[HSE06 with spin–orbit coupling] BaZn(CO3)2 (space group R-3), holes (remark: The holes are so heavy that they may hop rather than move in bands, which the calculation assumes): absolute Seebeck coefficient S(T = 900 K) at doping level N = 1e+18 cm⁻³ = 906 uV/K, absolute Seebeck coefficient S(T = 900 K) at doping level N = 1e+19 cm⁻³ = 708 uV/K, absolute Seebeck coefficient S(T = 900 K) at doping level N = 1e+20 cm⁻³ = 509 uV/K, absolute Seebeck coefficient S(T = 900 K) at doping level N = 1e+21 cm⁻³ = 310 uV/K
[r²SCAN] orthorhombic Fe2SrOS2 (space group Pmmn): √⟨u²⟩ per Cartesian component for Sr at 0 K = 0.044 Å, √⟨u²⟩ per Cartesian component for Fe at 0 K = 0.047 Å, √⟨u²⟩ per Cartesian component for O at 0 K = 0.060 Å, √⟨u²⟩ per Cartesian component for S at 0 K = 0.052 Å
[r2SCAN+rVV10] HgZnSe2 (space group I-42d), at 300 K: phonon frequency below which 50% of the heat is carried for a grain size of 100 nm = 46 cm-1, phonon frequency below which 90% of the heat is carried for a grain size of 100 nm = 112 cm-1
[r2SCAN+rVV10] RbSmSe2 (space group R-3m), at 300 K: lattice thermal conductivity κ_L in the a direction = 3.8 W/(m K), b-direction phonon thermal conductivity k_ph = 3.8 W/(m K), c-axis lattice thermal conductivity = 2.2 W/(m K)
[r2SCAN+U] monoclinic CoNiP4O12 (space group C2/c), T/K = 600: κ_L along a in a single 100 nm grain = 1.1 W/(m K), phonon thermal conductivity in the b direction inside one 100 nm grain = 1.2 W/(m K), c-axis lattice thermal conductivity of a single 100 nm grain = 1.1 W/(m K)
[HSE06 with spin–orbit coupling] rhombohedral Y4Ba3O9 (space group R32), electrons: peak thermoelectric power factor per relaxation time at 300 K = 6.6 ×10¹⁰ W/(m K² s), peak thermoelectric power factor per relaxation time at 600 K = 11 ×10¹⁰ W/(m K² s), peak thermoelectric power factor per relaxation time at 900 K = 13 ×10¹⁰ W/(m K² s)
[r²SCAN] triclinic Cu3As2O8 (space group P-1), T/K = 300: phonon frequency below which 50% of the heat is carried for a grain size of 100 nm = 82 cm-1, phonon frequency below which 90% of the heat is carried for a grain size of 100 nm = 211 cm-1
[r2SCAN+rVV10] PtSe2 (space group R-3m), at 300 K: phonon frequency below which 50% of the heat is carried for a grain size of 100 nm = 77 cm-1, phonon frequency below which 90% of the heat is carried for a grain size of 100 nm = 136 cm-1
[HSE06 with spin–orbit coupling] orthorhombic ordered CdTe0.25Se0.75 (space group Pmm2): intrinsic conductivity normalised by the relaxation time τ at 600 K = 4.3e-05 ×10¹⁸ per Ω m s, intrinsic conductivity normalised by the relaxation time τ at 900 K = 0.0035 ×10¹⁸ per Ω m s
[r2SCAN with spin–orbit coupling] orthorhombic CuLuSrS3 (space group Cmcm): intrinsic conductivity normalised by the relaxation time τ at 900 K = 0.00044 ×10¹⁸ per Ω m s
[r2SCAN with spin–orbit coupling] monoclinic SnGeS3 (space group P21/c): intrinsic Seebeck coefficient at 900 K with DOS scattering = 649 uV/K
[HSE06 with spin–orbit coupling] Li4UO5 (space group I4/m), holes: absolute Seebeck coefficient S(T = 900 K) at doping level N = 1e+18 cm⁻³ = 826 uV/K, absolute Seebeck coefficient S(T = 900 K) at doping level N = 1e+19 cm⁻³ = 628 uV/K, absolute Seebeck coefficient S(T = 900 K) at doping level N = 1e+20 cm⁻³ = 430 uV/K, absolute Seebeck coefficient S(T = 900 K) at doping level N = 1e+21 cm⁻³ = 236 uV/K